Simulation summary

r2SCAN meta-GGA predicts that Gd2VO4(PO4) (space group I-4m2) has a V/N of 13 Å³/atom.